Simulation summary

Calculations on TaSi4C5 in P3m1 with TPSS yield a D(E) averaged from about 0.4 eV below to about 0.4 eV above EF of 0.210 states/eV per atom. With PBE, we obtain for a neutral Pb vacancy in PbSiGe2 in Pmn21 (32-atom cell) a D(E) averaged from about 0.4 eV below to about 0.4 eV above EF of 0.282 states/eV per atom. With PBEsol, we obtain for the P_S defect in rock-salt scandium monosulfide (1-in-16 replacement) a D(E) averaged from about 0.4 eV below to about 0.4 eV above EF of 0.492 states/eV per atom. Calculations on SnSiGe8C2 in Cm with PBEsol yield a D(E) averaged from about 0.4 eV below to about 0.4 eV above EF of 0.101 states/eV per atom. Calculations on a neutral C-on-N antisite in HfWCN in P3m1 (36-atom cell) with WC yield a D(E) averaged from about 0.4 eV below to about 0.4 eV above EF of 0.391 states/eV per atom. With PBE, we obtain for the Va_C^0 defect in tetragonal tantalum carbide in I4/mmm (-1.6% biaxial strain in the (001) plane, 32-atom supercell) a D(E) averaged from about 0.4 eV below to about 0.4 eV above EF of 0.320 states/eV per atom. With GFN1-xTB (tight binding), we obtain for the Al_W defect (next to 3 S and 3 Se) in monoclinic NbW2S4Se2 in Cm (Al doping level: 16.7%) (remark: doubtful: it relaxed to a cell whose proportions differ from the given one's by over 8%) a D(E) averaged from about 0.4 eV below to about 0.4 eV above EF of 0.398 states/eV per atom. Calculations on the Cu_Mg defect in cubic MgIrAl2 in Fm-3m (1-in-8 replacement) with RPBE yield a D(E) averaged from about 0.4 eV below to about 0.4 eV above EF of 0.271 states/eV per atom. Calculations on monoclinic Hf2ZrCN2 in Pm with PBEsol yield a D(E) averaged from about 0.4 eV below to about 0.4 eV above EF of 0.264 states/eV per atom and an enthalpy of mixing ΔH_mix from the P21/m end members Hf3CN2 and Zr3CN2 of -0.033 meV/atom. Calculations on the Ta_Nb defect in AlB2-type niobium diboride (biaxial ε∥ = +1.2% on (0001), doping level 1/8) with PBEsol yield a D(E) averaged from about 0.4 eV below to about 0.4 eV above EF of 0.316 states/eV per atom. With PBEsol, we obtain for the N_C defect in hexagonal zirconium carbide in P63/mmc (1-in-16 replacement) a D(E) averaged from about 0.4 eV below to about 0.4 eV above EF of 0.142 states/eV per atom. Calculations on a neutral Cu-on-Al antisite in theta-Al2Cu in I4/mcm (24-atom cell) with PBE+D4 yield a D(E) averaged from about 0.4 eV below to about 0.4 eV above EF of 0.368 states/eV per atom. With PBEsol, we obtain for the H_i^0 defect in tetragonal WGeSi in I4mm (27-atom supercell) a D(E) averaged from about 0.4 eV below to about 0.4 eV above EF of 0.192 states/eV per atom. With PBE, we obtain for Ge2Si3C3Sn2 in P3m1 a D(E) averaged from about 0.4 eV below to about 0.4 eV above EF of 0.073 states/eV per atom. With PBEsol, we obtain for the P_N defect in hexagonal zirconium nitride in P63/mmc (P doping level: 5.56%) a D(E) averaged from about 0.4 eV below to about 0.4 eV above EF of 0.270 states/eV per atom. Calculations on orthorhombic CaZn4Cu in Cmmm with LDA yield a D(E) averaged from about 0.4 eV below to about 0.4 eV above EF of 0.374 states/eV per atom. Calculations on the Va_Al^0 defect in rhombohedral AlCu in R-3m (32-atom supercell) with r2SCAN yield a D(E) averaged from about 0.4 eV below to about 0.4 eV above EF of 0.329 states/eV per atom. Calculations on rhombohedral Zr2Sn6AsTe15 in R3m with PBEsol yield a D(E) averaged from about 0.4 eV below to about 0.4 eV above EF of 0.582 states/eV per atom. With revTPSS, we obtain for the Br_S defect (site 2 of 2) in monoclinic In2S2Se in Cc (Br doping level: 25%) (remark: doubtful) a D(E) averaged from about 0.4 eV below to about 0.4 eV above EF of 0.312 states/eV per atom. With r2SCAN+rVV10, we obtain for the Sc_Hf defect (site 2 of 3) in monoclinic Hf2TiC3 in P2/m (Sc doping level: 25%) a D(E) averaged from about 0.4 eV below to about 0.4 eV above EF of 0.206 states/eV per atom. Calculations on tetragonal FeCoMnNi in P4mm with r2SCAN yield a D(E) averaged from about 0.4 eV below to about 0.4 eV above EF of 0.493 states/eV per atom, a spin polarization near the Fermi level of -43.00 % and a highest spin moment of any atom of 3.646 μB. Calculations on the Ta_Ti defect in cubic ScTiCo4 in F-43m (1-in-4 replacement) with PBE yield a D(E) averaged from about 0.4 eV below to about 0.4 eV above EF of 1.316 states/eV per atom, a spin polarization near the Fermi level of -31.90 %, a total magnetization of the cell of 9.961 μB and a highest spin moment of any atom of 0.832 μB. With r2SCAN+SOC, we obtain for fcc scandium a D(E) averaged from about 0.4 eV below to about 0.4 eV above EF of 1.791 states/eV per atom. With r2SCAN+SOC, we obtain for rock-salt thorium mononitride in Fm-3m a D(E) averaged from about 0.4 eV below to about 0.4 eV above EF of 0.443 states/eV per atom.